Calculated properties

| compound | symmetry | system | functional | remark | result |
|---|---|---|---|---|---|
| amorphous Ga-Zn oxide (Ga:Zn = 1:5) | - | Ga atom (bonded to 4 O; 3.84 Å from the defect) at an O vacancy holding two H (charge 0; as two H on metals; the missing O was bonded to 1 Ga and 3 Zn; nearest metals Ga at 1.8 Å, Zn at 2.0 Å, Zn at 2.7 Å, Zn at 2.8 Å and Zn at 3.1 Å) | HSE06 on r²SCAN geometries | such values missed their lab check; a learned potential made the glass | ⁷¹Ga quadrupolar coupling constant C_Q 17.4 MHz |
| thermal ALD cycle W(CO)₆ / purge / NH₃ / purge for W on W(110) | - | doses: 10 Pa for 2 s then 100 Pa for 10 s, with 5 s purges | a mean-field microkinetic model on rev-vdW-DF2 (worse than guessing on published processes) | this model missed its lab check; the model has no sink for the precursor's carbon, so any that stays limits growth; saturation is unsure, as dense layers rebuild the surface; no growth of W, with solid WC favoured; that may be false, as this functional puts deposition too far uphill | net per-cycle W growth at 100 °C 0.00 atoms/nm²; net per-cycle W growth at 200 °C 0.00 atoms/nm²; net per-cycle W growth at 400 °C 0.00 atoms/nm² |
| monoclinic ZrO₂ | - | N-Y pair (N_{O}–Y_{Zr}), minimum-energy configuration at every charge state | HSE06 hybrid DFT | not checked against measurements | charge-state +4 relaxation volume, Fermi level pinned to the valence band edge 17.7 Å³; relaxation volume (charge state +4, electron reservoir at the CBM) 15.4 Å³; strain derivative of the defect formation energy, dE_f/dε, for biaxial tension in the (001) plane, q = +4, EF at the VBM -114 meV/%; ∂E_form/∂ε for [100] uniaxial loading with free lateral relaxation, tensile strain positive, charge +4, Fermi energy at the VBM -37 meV/% |
| α-quartz SiO₂ | P3₂21, #154 | Ga-Na pair (Ga_{Si}–Naᵢ), charge 0, atom: Na with 6 O at 2.16 to 2.69 Å, part of the defect | PBEsol ΔSCF on r²SCAN geometries | such values missed their lab check, which had only other elements | Na 1s binding energy minus that of interstitial sodium in charge state +1 -1.24 eV |
| amorphous In-Ga-Zn oxide (In:Ga:Zn = 2:1:1) | - | O atom (bonded to 3 In and 1 Ga; 2.96 Å from the defect) at an O vacancy (charge 0; the missing O was bonded to 1 In, 2 Ga and 1 Zn; nearest metals Ga at 1.6 Å, Ga at 1.6 Å, In at 2.2 Å, Zn at 2.4 Å and In at 3.7 Å) | HSE06 on r²SCAN geometries | such values missed their lab check; a learned potential made the glass | ¹⁷O quadrupole coupling constant (C_Q) -1.47 MHz |
| bare tetragonal SrTiO3(001), SrO-ended | - | ordered monolayer of C6H6O (R-OH → RO* + H*, R = phenyl, H* on a surface anion) | r²SCAN+rVV10 on rev-vdW-DF2 geometries | not checked against measurements; a small difference, which magnifies errors | reaction energy ΔEr per molecule inserted into the monolayer (from 2.20 to 3.30 molecules/nm², negative if downhill) -1.6 eV; reaction energy ΔEr per molecule inserted into the monolayer (from 3.30 to 4.95 molecules/nm², negative if downhill) -1.3 eV |
| parallel bilayer of WGe2N4 with its upper layer shifted 5/12 of the cell's long diagonal from AbBcBbA AbBcBbA stacking | - | sites lettered from the bottom, anions in capitals, AbBcBbA BcCaCcB is at 1/3 | r²SCAN+rVV10 | not checked against measurements | E_rel vs. AbBcBbA BcCaCcB stacking 9.96 meV per unit cell; interlayer separation measured between the facing planes of atoms 2.906 Å; Δφ (electrostatic potential in vacuum, above minus below) 79.3 mV |
| CdTe | F-43m, #216 | compressive loading in the [111] direction, uniaxial stress state | RPBE | - | σ_true (compression positive) at compressive strain ε = 12% 4.85 GPa; σ_true (compression positive) at compressive strain ε = 14% 5.49 GPa; σ_true (compression positive) at compressive strain ε = 16% 6.12 GPa; σ_true (compression positive) at compressive strain ε = 18% 6.68 GPa; σ_true (compression positive) at compressive strain ε = 20% 7.23 GPa; σ_true (compression positive) at compressive strain ε = 22% 7.72 GPa |
| SiHCl3 adsorbed on hydroxylated wurtzite ZnO(0001), with 5.6 bridging OH per nm² | - | coverage 0.92 per nm², reacted: split into SiHCl2 (on O) and Cl (on Zn), 1 Si-Cl bond opened | HSE06-D3//r²SCAN+rVV10 | not checked against measurements; the slab has an unscreened polarization field; other products may be lower | reactive adsorption energy E_ads vs. gas-phase adsorbate (more negative = stronger binding) -3.54 eV |
| adsorbed antimony cluster of 4 atoms on single-layer MoSe₂ | - | lowest-energy isomer identified, without surface reaction | rev-vdW-DF2 | the same calculation in r2SCAN+rVV10 missed its lab check | average adatom–adatom binding energy per atom of the cluster, isolated-adatom reference (positive = attractive) 2.24 eV; single-atom removal energy, referenced to an isolated adatom on the surface 3.57 eV; cluster binding energy per atom with respect to atoms in vacuum (> 0 if bound) 2.57 eV; fragmentation energy into adsorbed clusters of 2 and 2 atoms 2.89 eV |
| hydrogen interstitial close to the amorphous Al₂O₃/amorphous SiO₂ interface | - | 0.7 Å inside a-SiO₂ from interface 1, coordinated by 1 O (q = +1) or 2 Al (q = -1) | TASK | one site in one model; a metastable level in HSE06; its depth differs with its charge; the same calculation in HSE06 missed its lab check | (0/-1) charge transition level above the a-Al₂O₃ VBM 1.18 eV |
| clean Ta(110) surface | - | surface Ta atom (bonded to 10 Ta, and to C of the adsorbate; level with the adsorbate-free surface's top heavy atom) beside the adsorbed product of the step Et* → CH2=CH2* + H* (earlier: Et is adsorbed alone), surface concentration Γ = 0.81 nm⁻² | r²SCAN on r²SCAN+rVV10 geometries | the product may have lower forms | net Bader charge of the tantalum atom in the ground state 0.20 e; Ta Bader charge (core-hole state, incl. hole charge) -0.52 e |
| amorphous In-Ga-Zn-O (In:Ga:Zn = 3:1:1) | - | Zn atom (bonded to 4 O; 3.02 Å from the defect) at interstitial H (charge -1; as H on metal; nearest metals Zn at 1.6 Å, In at 1.9 Å, In at 2.3 Å, Zn at 3.0 Å and Zn at 3.5 Å) | r2SCAN meta-GGA | such values missed their lab check; a learned potential made the glass; usually not the lowest form at this charge | ⁶⁷Zn quadrupole coupling C_Q (eQV_zz/h) -13.1 MHz; η (EFG) 0.46 |
| SiH₂Cl₂ adsorbed on Ni-terminated δ-Ni₂Si(100) (axes b < a < c) precovered with 13.4 Si per nm² | - | surface cell area 1.05 nm² | rev-vdW-DF2 | this method missed its lab check on clean surfaces; it may split as it lands; it binds differently on the clean surface | ΔΔE_ads vs. clean surface (positive = weaker binding) 1.41 eV |
| reaction Ti(CH3)2Cp2* → Ti(CH3)2(Cp)* + (Cp)* on N/Ti-terminated TiN(100) | - | - | optB88-vdW//rev-vdW-DF2 | this method puts whole depositions too far uphill | ΔEr (each adsorbed species calculated separately) -1.16 eV |
| hydroxylated monoclinic HfO₂(-111) surface bearing 2.3 terminal OH and 2.3 bridging OH per nm² | - | reaction O-H* + Ge2H6 → O-GeH3* + GeH4 (first ligand exchange; GeH3 = germyl), 1.31 nm² supercell | r²SCAN+rVV10 | - | zero-point energy correction to the activation barrier from the adsorbed state -0.03 eV; change in zero-point energy from the separated reactants to the transition state 0.02 eV; ZPE correction to the pre-reaction adsorption energy 0.04 eV; reaction zero-point energy change ΔZPE (infinitely separated reactants to infinitely separated products) -0.07 eV |
| rutile TiO2 | P42/mnm | vanadium (V, which isn't a vacancy) on Ti's site, net spin 1 μB at charge 0 and 2 μB at charge -1 | DD-r²SCAN + one-dimensional multiphonon theory with HSE06 coupling | depends on the cell's size; the host also self-traps holes; other routes probably dominate; depends on where the coupling is taken; such values missed their lab check badly, and real capture can be far faster | hole-capture cross section of the -1 charge state at room temperature, direct multiphonon process 2.1e-20 cm² |
| reaction PtCl2(CO)2* → PtCl2(CO)* + CO* on Si-terminated PtSi(011) (axes b < a < c) precovered with 5.7 I per nm² | - | surface cell area 1.58 nm² | harmonic transition-state theory on rev-vdW-DF2 | this method missed its lab check on clean surfaces' barriers; the surface itself rearranges; the layer rearranges into a higher form than its reference, and a lower one may exist; getting through the layer probably has a higher barrier; only an estimate, as no saddle converged; may be too fast, as any rise to the separated fragments isn't counted | log10 γ (reaction probability per gas-phase collision with the surface, no blocking by the layer, 300 °C) -11.4 |
| H:Si₀.₅Ge₀.₅(100)-2×1 with both atoms of every dimer singly H-terminated | - | band of the Ge-H stretch of GeH bonded to three Si (one mode per cell) at the reacting site after the step Si-H* + Hf(NEtMe)4 → Si-Hf(NEtMe)3* + HNEtMe, cell area 1.2 nm² | DFT (PBEsol) | one random arrangement of the alloy; the product may have lower forms | average interatomic distance in the bonds that stretch 1.554 Å |
| Al₃O₃N (amorphous) | - | one triplet O2 molecule, at the bottleneck of one simulation cell, centered 1.08 Å from the nearest atom of the unperturbed glass, shortest guest–host contact O···Al 2.01 Å | PBE0-D3(BJ) on r²SCAN+rVV10 geometries | not checked against measurements; a learned potential made the glass; bonds of the glass change; the search can miss sites where the gas takes an electron or reacts; for the intact gas, which may also react with the glass; the gas is partly an ion, which semilocal DFT favours; some of the gas's spin passes to the glass; the barrier is only a lower bound for its path | permeation barrier (highest point on the lowest-barrier path through the glass, relative to the free gas) 4.07 eV; energy barrier for diffusion along the easiest path through the glass (highest point minus lowest-energy site) 1.84 eV |
| cubic BAs | F-43m | interstitial H, net spin 1 μB at charge 0 and 0 μB at charge -1, in a metastable form at charge 0 | HISS | - | ΔQ (0/-1) 1.99 amu^½ Å; maximum ionic displacement between the 0 and -1 charge states 0.45 Å |
| the reactant complex of the gas-phase ligand exchange SiH2(OCH3)2 + BH3 → SiH3OCH3 + BH2OCH3 | - | singlet | ωB97X-D3(BJ) | - | ΔS(298 K, 1 bar) relative to separated reactants -152.0 J/(mol K); sum of Hirshfeld atomic charges Σq over the fragment from reactant 1 0.33 e |
| Ruddlesden-Popper Ba5Hf4O13 | - | stress-free, space group Ccce, the ideal Ruddlesden-Popper cell's axes a ≤ b | DFT-LDA | the same calculation in PBEsol on the r2SCAN+rVV10 structure missed its lab check; its symmetry isn't settled | aa component of the electronic dielectric tensor 4.62; high-frequency relative permittivity ε∞ in the b direction 4.62; high-frequency relative permittivity parallel to the c axis 4.67 |
| clean GaN(10-10) slab | - | Ge atom (in GeH3; bonded to 3 H, and to N of the surface) of reacted GeH4 (split into GeH3 (on N) and H (on Ga)), surface concentration Γ = 1.01 nm⁻² | r²SCAN on r²SCAN+rVV10 geometries | other products may be lower | net Bader charge of the germanium atom in the ground state 1.48 e; Ge Bader charge (core-hole state, incl. hole charge) 1.50 e; adsorbate Bader electron gain in the core-hole state (overstates charge transfer) 0.42 |